SevenNet-0 (machine-learned potential) gives TaW₇ in C2/m, #12 a V/N of 16.4 Å³/atom.